tetragonal Mn4AlZn3 (space group I4/mmm, #139) / SOGGA / density of states within about 0.4 eV of the Fermi level: 0.711 states/eV per atom / spin polarisation near the Fermi level: -44.59 % / largest spin moment on one atom: 2.897 μB
tetragonal Mg2La2Sb2N (space group I4/mmm, #139), neutral N vacancy defect (Vac_N), calculated in a cell of 35 atoms / HSE06 / density of states within about 0.4 eV of the Fermi level: 0.300 states/eV per atom
tetragonal La2PdCu3Zn4 (space group P-4m2, #115) / SG4 / density of states within about 0.4 eV of the Fermi level: 0.673 states/eV per atom
oP10-iron tetraboride, Cu replacing Fe (Cu_Fe), on 1 of 8 sublattice sites / MS-B86bl / density of states within about 0.4 eV of the Fermi level: 0.305 states/eV per atom
orthorhombic aluminium (space group Immm, #71), substitutional Ir impurity (Ir_Al), on 1 of 48 sublattice sites / MGGAC / density of states within about 0.4 eV of the Fermi level: 0.354 states/eV per atom
Sc4SnSbTe2 (space group P2/m), Br substituting for Te (site 1 of 2), 12.5% Br / PBEsol / density of states within about 0.4 eV of the Fermi level: 0.414 states/eV per atom
VHf2SeS5 (space group Cm) / LDA / density of states within about 0.4 eV of the Fermi level: 0.410 states/eV per atom / spin polarisation near the Fermi level: 78.97 % / largest spin moment on one atom: 1.061 μB
Ti3Pd5 (space group P4/mmm) / HSE06 / density of states within about 0.4 eV of the Fermi level: 0.479 states/eV per atom
anti-Th3P4-type Gd4Sb3, In replacing Sb (In_Sb), on 1 of 12 sublattice sites / HISS / density of states within about 0.4 eV of the Fermi level: 0.305 states/eV per atom / spin polarisation near the Fermi level: 88.59 % / net spin moment of the cell: 122 μB / largest spin moment on one atom: 7.433 μB
trigonal BaSrPd2Ga2 (space group P-3m1, #164) / r2SCAN+SOC / density of states within about 0.4 eV of the Fermi level: 0.701 states/eV per atom
trigonal Pt5NiAl9 (space group P3m1, #156) / PBEsol / density of states within about 0.4 eV of the Fermi level: 0.205 states/eV per atom
monoclinic TiRu2IrCo4 (space group C2/m, #12), Rh replacing Co (Rh_Co) (site 1 of 3), on 1 of 16 sublattice sites / HISS / density of states within about 0.4 eV of the Fermi level: 0.619 states/eV per atom
monoclinic Hf2TaSe3Te3 (space group Cm, #8) / HSEsol / density of states within about 0.4 eV of the Fermi level: 0.309 states/eV per atom
tetragonal Ca2HfPt7P3 (space group I-4m2, #119), neutral native Ca interstitial (Ca_i), calculated in a cell of 26 atoms / PBEsol / density of states within about 0.4 eV of the Fermi level: 0.356 states/eV per atom
rhombohedral MgFeC2O6 (space group R-3, #148), Al replacing Fe (Al_Fe), on 1 of 4 sublattice sites / AM05 / density of states within about 0.4 eV of the Fermi level: 0.305 states/eV per atom / spin polarisation near the Fermi level: -100 % / net spin moment of the cell: 11 μB / largest spin moment on one atom: 3.359 μB
L12 TaRh3 (space group Pm-3m, #221), Bi replacing Ta (Bi_Ta), on 1 of 8 sublattice sites / r²SCAN / density of states within about 0.4 eV of the Fermi level: 0.591 states/eV per atom
monoclinic NbPt7 (space group C2/m, #12), neutral H interstitial (H_i), calculated in a cell of 32 atoms / HSE06 / density of states within about 0.4 eV of the Fermi level: 0.523 states/eV per atom
trigonal Hf3Ti3Ge2Si (space group P31m, #157) / r2SCAN+SOC / density of states within about 0.4 eV of the Fermi level: 0.559 states/eV per atom
rhombohedral BaLaTe2 (space group R3m, #160), Eu replacing Ba (Eu_Ba), on 1 of 7 sublattice sites / r2SCAN+SOC / density of states within about 0.4 eV of the Fermi level: 0.580 states/eV per atom / net spin moment of the cell: 7.449 μB / largest spin moment on one atom: 6.590 μB / largest orbital moment on one atom, in size: 0.102 μB
tetragonal TaV2Ge2 (space group P4/mbm, #127) / MS0 / density of states within about 0.4 eV of the Fermi level: 0.665 states/eV per atom
cubic NiBi2 (space group Pa-3, #205), Pb replacing Bi (Pb_Bi), on 1 of 16 sublattice sites / MGGAC / density of states within about 0.4 eV of the Fermi level: 0.487 states/eV per atom
D022 niobium trialuminide, Sc replacing Nb (Sc_Nb), doped with 11.1% scandium / PBEsol / density of states within about 0.4 eV of the Fermi level: 0.228 states/eV per atom
hexagonal Hf4InN3 (space group P6_3/mmc, #194), neutral H interstitial (H_i), calculated in a cell of 48 atoms / OFR2 (remark: doubtful) / density of states within about 0.4 eV of the Fermi level: 0.256 states/eV per atom
monoclinic Ga6N3P2As (space group Pm, #6), neutral N vacancy defect (Vac_N) (site 1 of 3), calculated in a cell of 24 atoms / HSE06 / density of states within about 0.4 eV of the Fermi level: 0.085 states/eV per atom